Simulation summary

optB88-vdW on rev-vdW-DF2 geometries predicts that an ordered monolayer of the carboxylic acid C9H18O2 (R-COOH → RCOO* + ½ H2, R = octyl) on unpassivated tetragonal W₂N(001) slab with the β-Mo₂N structure (3.64 molecules/nm², 2 per cell) (remark: this kind of calculation missed its lab check; such changes were mostly too negative; noisy by about 0.05 eV) has a change in work function on coating of -1.34 eV. HSE06-D3(BJ)//r2SCAN+rVV10 gives the etch step CH2F2(g) → CH2F (on 1 N) + F (on 1 Si), with the surface's N-Si parted (CH2F2 breaking its C-F bond) on clean β-Si₃N₄(101̄0) surface (1.32 nm² surface cell) (remark: not checked against measurements) a reaction energy (from the separated reactants to the product) of -4.83 eV. PBEsol ΔSCF on r2SCAN+rVV10 geometries gives a C atom (in C12H29N3Ta; bonded to 3 H and C; one of 7 alike) of the adsorbed product of the step O-H* + Ta(NtBu)(NEt2)3 → O-Ta(NtBu)(NEt2)2* + HNEt2 on amorphous HfO2 with 6.7 OH per nm² (coverage 0.84 per nm²) (remark: its lab check passed, but had no case like this; one small patch, and a learned potential made the glass; the product may have lower forms) a core-level C 1s binding energy (from the vacuum level of the adsorbate-free surface, calibrated to one measured line) of 289.00 eV. DD-RSH-CAM gives Zr-site Ce in tetragonal zirconium(IV) oxide (P4₂/nmc) (remark: this charge state isn't settled) a distance from the Ce atom to its nearest neighbour, O (charge +2) of 2.15 Å and a displacement of the Ce atom from the lattice site (charge +2) of 0.07 Å.